{"formula": "B2 CoTi", "sg": "Pm3̄m, No. 221", "xc": "BEEF-vdW", "total magnetic moment per atom [μB per atom]": 0.4}
{"formula": "Ni₃Ca₂O₈", "sg": "C2/m, No. 12", "case": "holes in the valence band", "xc": "HSE06 with spin–orbit coupling", "600 K Seebeck coefficient when doped to 1e+18 carriers per cubic centimeter [μV K⁻¹]": 759, "600 K Seebeck coefficient when doped to 1e+19 carriers per cubic centimeter [μV K⁻¹]": 561, "600 K Seebeck coefficient when doped to 1e+20 carriers per cubic centimeter [μV K⁻¹]": 363, "600 K Seebeck coefficient when doped to 1e+21 carriers per cubic centimeter [μV K⁻¹]": 173}
{"formula": "t-ZrO₂(001) covered by tetragonal NbAs(001)", "xc": "r2SCAN+rVV10", "interface dipole potential step ΔV [eV]": 0.01}
{"formula": "Mg2Ir2Ga", "sg": "Immm", "case": "193Ir Mössbauer spectrum", "xc": "DFT-r2SCAN", "Ir quadrupole splitting [mm/s]": -6.10, "EFG Vzz (Ir) [×10²¹ V/m²]": -39.2, "asymmetry parameter of the electric field gradient at Ir": 0.25}
{"formula": "double perovskite MoMgBa₂O₆", "case": "Nb substitutional on Mo, under the most favorable growth conditions for the defect", "xc": "r2SCAN with HSE06 band edges", "defect formation energy with EF halfway between the VBM and CBM [eV]": 0.23}
{"formula": "Bi₂OS₂", "sg": "P4/nmm, No. 129", "case": "F substitutional on S, Wyckoff position 2c at (0.25, 0.25, 0.81), growth conditions giving the defect its lowest formation energy", "xc": "r2SCAN+rVV10 with HSE06 band edges", "remark": "further charges may be stable", "E_form at the VBM (q = +1) [eV]": -0.56, "E_form at the VBM (q = 0) [eV]": 0.72}
{"formula": "Al₅P₃S₃", "sg": "Pmm2, No. 25", "xc": "r2SCAN with spin–orbit coupling", "undoped Seebeck coefficient at 900 K [μV K⁻¹]": -669}
{"formula": "Bi2In2Se5", "sg": "P-3m1", "case": "holes", "xc": "r2SCAN with spin–orbit coupling", "remark": "The undoped crystal's own electrons and holes change the coefficient by 10 μV/K or more up to 10²⁰ per cm³ at 300 K, up to 10²¹ at 600 K and up to 10²¹ at 900 K, and the second set's often at heavier doping and lower temperature too. Those values, of which some even have their sign reversed, hang on the overlap, and on giving electrons and holes the same relaxation time. r2SCAN can close a real gap. HSE06 gives these bands no gap", "900 K Seebeck coefficient when doped to 1e+18 carriers per cubic centimeter [μV K⁻¹]": -3, "900 K Seebeck coefficient when doped to 1e+20 carriers per cubic centimeter [μV K⁻¹]": 1}
{"formula": "BaAu2Zn5", "sg": "Immm", "case": "197Au Mössbauer spectrum", "xc": "DFT-r2SCAN", "Au quadrupole splitting [mm/s]": -1.09, "EFG Vzz (Au) [×10²¹ V/m²]": -10.2, "asymmetry parameter of the electric field gradient at Au": 0.16}
{"formula": "Sr₂LiSi₃", "sg": "Fddd, No. 70", "xc": "r2SCAN with spin–orbit coupling", "remark": "The undoped crystal's own electrons and holes change the coefficient by 10 μV/K or more up to 10²⁰ per cm³ at 300 K, up to 10²⁰ at 600 K and up to 10²¹ at 900 K, and the second set's often at heavier doping and lower temperature too. Those values, of which some even have their sign reversed, hang on the gap, and on giving electrons and holes the same relaxation time. r2SCAN usually makes a gap too narrow", "thermoelectric power of the undoped crystal parallel to the b axis at 600 K [μV K⁻¹]": -1}
{"formula": "PuK₆O₆", "sg": "R3̄, No. 148", "xc": "r2SCAN+U", "magnitude of the Pu spin magnetic moment with spin-orbit coupling [μB]": 0.00, "total spin magnetic moment with spin-orbit coupling [μB per formula unit]": 0.00}
{"formula": "Cu2PO4", "sg": "P-1", "case": "at 300 K", "xc": "DFT-r2SCAN", "median MFP of heat-carrying phonons [nm]": 2.7, "thermal-conductivity-weighted median phonon lifetime [ps]": 1.9}
{"formula": "Al₄Ir₂Fe", "sg": "R3̄m, No. 166", "xc": "DFT-r2SCAN", "EFG Vzz (Ir) [×10²¹ V/m²]": 4.39, "asymmetry parameter of the electric field gradient at Ir": 0.00, "Ir NQCC (absolute value) [MHz]": 86.7, "frequency of the uppermost Ir NQR line [MHz]": 43.3}
{"formula": "Sn₃PtCa₄", "sg": "Pmm2, No. 25", "xc": "DFT-r2SCAN", "EFG Vzz (Pt) [×10²¹ V/m²]": -13.1, "asymmetry parameter of the electric field gradient at Pt": 0.27}
{"formula": "NiPt6Al2", "sg": "Fmmm", "xc": "r2SCAN with spin–orbit coupling", "μ_orb of Ni (spins ∥ c) [μB]": -0.004}
{"formula": "PrNaO₂", "sg": "I4₁/amd, No. 141", "case": "Mg substitutional on Pr, under the most favorable growth conditions for the defect", "xc": "r2SCAN with HSE06 band edges", "defect formation energy with EF halfway between the VBM and CBM [eV]": 0.69}
{"formula": "Ca₅SrO₆", "sg": "C2/m, No. 12", "case": "Ca self-interstitial, under the most favorable growth conditions for the defect", "xc": "r2SCAN with HSE06 band edges", "remark": "further charges may be stable", "E_form at the VBM (q = +2) [eV]": -2.00, "E_form at the VBM (q = +1) [eV]": 3.07}
{"formula": "Ti₆Ba₂O₁₁N₂", "sg": "Cm, No. 8", "xc": "DFT-r2SCAN", "effective mass of the electron polaron [m_0]": 13}
{"formula": "Co₄Cu₃AgO₁₂", "sg": "Im3̄, No. 204", "xc": "DFT-HSE06", "calculated energy band gap [eV]": 0.2}
{"formula": "InZn₄As₃", "sg": "R3̄m, No. 166", "case": "holes in the valence band", "xc": "r2SCAN with spin–orbit coupling", "remark": "The undoped crystal's own electrons and holes change the coefficient by 10 μV/K or more up to 10²¹ per cm³ at 300 K, up to 10²¹ at 600 K and up to 10²¹ at 900 K, and the second set's often at heavier doping and lower temperature too. Those values, of which some even have their sign reversed, hang on the overlap, and on giving electrons and holes the same relaxation time. r2SCAN can close a real gap. HSE06 gives these bands no gap", "maximum power factor divided by relaxation time at 600 K [×10¹⁰ W/(m K² s)]": 0.024, "maximum power factor divided by relaxation time at 900 K [×10¹⁰ W/(m K² s)]": 0.076}
{"formula": "PtCoVNb", "sg": "Pmmm, No. 47", "xc": "DFT-r2SCAN", "EFG Vzz (Pt) [×10²¹ V/m²]": -7.03, "asymmetry parameter of the electric field gradient at Pt": 0.05}
{"formula": "AuY₂Si₂", "sg": "C2/m, No. 12", "case": "gold-197 Mössbauer spectra", "xc": "DFT-r2SCAN", "Au quadrupole splitting [mm/s]": 1.76, "EFG Vzz (Au) [×10²¹ V/m²]": 16.5, "asymmetry parameter of the electric field gradient at Au": 0.17}
{"formula": "PuCoCsCl₆", "sg": "P2₁, No. 4", "xc": "DFT-HSE06", "largest absolute integrated magnetization in any Pu atomic sphere [μB]": 4.72, "largest absolute integrated magnetization in any Co atomic sphere [μB]": 2.69}
{"formula": "magnesium sulphide", "sg": "R3m, No. 160", "case": "holes in the valence band", "xc": "r2SCAN with spin–orbit coupling", "maximum power factor divided by relaxation time at 300 K [×10¹⁰ W/(m K² s)]": 12, "maximum power factor divided by relaxation time at 600 K [×10¹⁰ W/(m K² s)]": 33, "maximum power factor divided by relaxation time at 900 K [×10¹⁰ W/(m K² s)]": 51}
{"formula": "Y₂Ba₂O₅", "sg": "C2/m, No. 12", "case": "Ba-on-Y antisite defect, under the most favorable growth conditions for the defect", "xc": "r2SCAN with HSE06 band edges", "remark": "further charges may be stable", "E_form at the VBM (q = 0) [eV]": 0.88, "E_form at the VBM (q = -1) [eV]": 2.19}
{"formula": "Nb2V3Mn", "sg": "R-3m", "xc": "r2SCAN with spin–orbit coupling", "orbital moment per V atom for M ∥ [−0.05 −0.09 1] [μB]": -0.004}
{"formula": "Ir₂MnNa₂S₆", "sg": "C2/m, No. 12", "xc": "DFT-r2SCAN", "EFG Vzz (Ir) [×10²¹ V/m²]": 7.06, "asymmetry parameter of the electric field gradient at Ir": 0.28, "Ir NQCC (absolute value) [MHz]": 139, "frequency of the uppermost Ir NQR line [MHz]": 70.6}
{"formula": "calcium dihydrogen diphosphate", "sg": "C2/c, No. 15", "case": "T = 600 K", "xc": "DFT-r2SCAN", "lattice contribution to the thermal conductivity [W m⁻¹ K⁻¹]": 2.1, "monoisotopic lattice thermal conductivity [W m⁻¹ K⁻¹]": 2.1, "κL at 100 nm grain size [W m⁻¹ K⁻¹]": 1.9, "lattice heat diffusivity [mm²/s]": 0.79, "Cv-weighted anharmonic phonon linewidth as % of frequency": 5.5}
{"formula": "NpBi₃K₃S₈", "sg": "R3̄m, No. 166", "xc": "r2SCAN+rVV10", "number of 3p electrons per potassium atom in filled states": 6.0, "mean energy of the filled potassium 3p states measured from the valence band edge [eV]": -13.44, "number of 6s electrons per bismuth atom in filled states": 2.0, "mean energy of the filled bismuth 6s states measured from the valence band edge [eV]": -9.87, "number of 6p electrons per bismuth atom in filled states": 2.1, "number of 6d electrons per neptunium atom in filled states": 2.3}
{"formula": "CuPtPdMn", "sg": "F4̄3m, No. 216", "xc": "r2SCAN with spin–orbit coupling", "Pt orbital moment for magnetization along [110] [μB]": 0.018}
{"formula": "Ca5Ta4O15", "sg": "P-3c1", "case": "electrons", "xc": "r2SCAN with spin–orbit coupling", "900 K Seebeck coefficient when doped to 1e+18 carriers per cubic centimeter [μV K⁻¹]": -763, "900 K Seebeck coefficient when doped to 1e+19 carriers per cubic centimeter [μV K⁻¹]": -565, "900 K Seebeck coefficient when doped to 1e+20 carriers per cubic centimeter [μV K⁻¹]": -370, "900 K Seebeck coefficient when doped to 1e+21 carriers per cubic centimeter [μV K⁻¹]": -189}
{"formula": "Cu₂EuNaF₈", "sg": "I422, No. 97", "xc": "DFT-r2SCAN", "u_rms of F along c at 298 K [angstrom]": 0.123, "√⟨u_⊥c²⟩ of F at 298 K [angstrom]": 0.116}